Calculated properties

| formula | case | functional | remark | shortest bond from adsorbed Ru to substrate Ru [angstrom] | d_min(C_ads-Ru_surf) [angstrom] | d_min(H_ads-Ru_surf) [angstrom] | maximum change in Ru–C bond length upon adsorption [angstrom] | maximum change in C–H bond length upon adsorption [angstrom] | maximum adsorption-induced C–C bond length change [angstrom] |
|---|---|---|---|---|---|---|---|---|---|
| RuCp2 adsorbed on bare Ru(0001) | coverage 0.99 per nm², intact | r2SCAN+rVV10 | partly dissociated, with a bond stretched by over 18%; at best metastable, as a reacted form is lower in r2SCAN+rVV10 | 2.71 | 2.13 | 1.81 | 0.521 | 0.115 | 0.056 |